Relaxed structures from a DFT study of the aqueous cleavage of the Si-N bond of Si(OH)2F-NHSiH3 (a cluster model of silicon nitride) by H3PO4 with H3O⁺; 3 further explicit waters, its parts already together

They can include metastable forms and fragments. Learned potentials proposed many of the starting structures.

The reactants' complex (1 F, 18 H, 1 N, 10 O, 1 P and 2 Si atoms, charge +1, singlet), relaxed in B3LYP-D4 in a continuum of water:
33
pbc="F F F"
O -0.332 -2.489 -1.015
Si 0.863 -2.056 -0.053
O 0.503 -1.599 1.445
F 1.945 -3.224 0.012
N 1.769 -0.716 -0.858
Si 2.001 -0.776 -2.686
O -1.118 1.993 1.671
P 0.102 2.315 0.744
O 1.409 2.367 1.581
O -0.049 3.843 0.375
O 0.162 1.407 -0.444
O -1.98 0.942 -2.086
O -1.864 -0.502 1.739
O 2.181 0.233 2.723
O -2.608 -1.257 -0.736
H -1.251 -2.069 -0.95
H -0.406 -1.212 1.644
H 2.681 -0.58 -0.394
H 3.036 0.232 -2.979
H 0.686 -0.437 -3.253
H 2.43 -2.15 -3.004
H -1.432 1.029 1.695
H 1.71 1.496 2.054
H -0.802 4.056 -0.204
H 1.223 0.178 -0.649
H -2.6 1.685 -2.017
H -1.212 1.19 -1.518
H -2.326 -0.781 0.905
H -2.428 -0.767 2.483
H 1.606 -0.491 2.39
H 2.042 0.26 3.683
H -3.434 -1.687 -1.008
H -2.507 -0.432 -1.293

The products' complex (1 F, 18 H, 1 N, 10 O, 1 P and 2 Si atoms, charge +1, singlet), relaxed in B3LYP-D4 in a continuum of water:
33
pbc="F F F"
O -0.795 -1.503 -0.714
Si -1.876 -0.693 0.166
O -2.267 -1.464 1.521
F -3.236 -0.485 -0.647
N 1.872 -1.666 1.467
Si 1.691 -3.192 0.45
O 0.024 1.429 2.537
P -0.1 1.62 1.075
O 1.171 1.056 0.332
O -0.324 3.105 0.699
O -1.328 0.84 0.443
O -0.633 3.825 -1.7
O -1.267 1.631 -3.214
O -0.247 -1.188 3.264
O 0.745 0.218 -2.09
H -0.205 -0.994 -1.329
H -1.59 -1.473 2.253
H 1.74 -0.786 0.935
H 1.884 -2.789 -0.951
H 0.358 -3.734 0.749
H 2.769 -4.078 0.929
H 0.195 4.178 -2.065
H 1.075 0.839 -0.654
H -0.435 3.368 -0.303
H 1.473 -0.019 -2.684
H -2.112 1.22 -2.967
H -0.873 3.06 -2.279
H -1.32 1.769 -4.173
H -0.144 -0.205 3.214
H 2.8 -1.598 1.906
H -0.301 -1.419 4.204
H 0.09 0.743 -2.617
H 1.165 -1.616 2.242

An intermediate (1 F, 18 H, 1 N, 10 O, 1 P and 2 Si atoms, charge +1, singlet), relaxed in B3LYP-D4 in a continuum of water:
33
pbc="F F F"
O -0.486 0.746 2.578
Si -0.042 -0.523 1.598
O -1.007 -1.762 1.056
F 0.503 -1.432 2.923
N 1.708 -0.475 0.974
Si 2.64 1.083 1.226
O -0.959 2.784 -0.608
P -0.869 1.298 -0.993
O 0.222 1.155 -2.093
O -2.251 0.917 -1.576
O -0.505 0.427 0.191
O -2.409 -1.212 -2.915
O -0.613 -2.659 -1.521
O 1.505 -1.039 -1.845
O -0.659 3.322 1.803
H -0.347 0.598 3.526
H -1.019 -2.539 1.637
H 1.719 -0.693 -0.05
H 3.97 0.854 0.631
H 2.703 1.289 2.684
H 1.886 2.137 0.53
H -0.839 3.044 0.414
H 0.77 0.286 -2.068
H -2.327 0.032 -2.128
H 2.235 -1.24 1.418
H -3.294 -1.605 -2.855
H -1.799 -1.846 -2.455
H -0.577 -3.627 -1.552
H -0.802 -2.418 -0.582
H 2.2 -1.297 -2.47
H 0.818 -1.756 -1.844
H -0.624 2.411 2.193
H -1.451 3.741 2.174

An intermediate (1 F, 18 H, 1 N, 10 O, 1 P and 2 Si atoms, charge +1, singlet), relaxed in B3LYP-D4 in a continuum of water:
33
pbc="F F F"
O 2.13 0.195 -0.403
Si 0.564 0.93 -0.942
O 0.971 2.4 -0.338
F 0.9 0.386 -2.438
N -1.038 1.732 -1.655
Si -2.099 0.745 -2.751
O -1.029 -2.087 1.354
P -0.912 -0.53 1.344
O -0.09 0.054 2.435
O -2.419 -0.112 1.358
O -0.356 -0.147 -0.074
O 2.556 0.424 2.114
O 1.255 -3.364 1.365
O -2.741 2.383 0.659
O 2.455 -2.294 -0.901
H 2.369 0.285 0.593
H 1.827 2.501 0.104
H -0.769 2.595 -2.146
H -1.55 0.885 -4.113
H -3.458 1.316 -2.656
H -2.069 -0.65 -2.28
H -0.154 -2.592 1.39
H -2.592 0.86 1.141
H 1.62 0.251 2.391
H -1.605 2.064 -0.849
H 2.269 -0.794 -0.646
H 3.077 -0.313 2.47
H 1.16 -4.331 1.385
H 1.794 -3.145 2.144
H -2.407 3.027 1.305
H -3.649 2.663 0.46
H 2.028 -2.749 -0.137
H 1.961 -2.585 -1.684
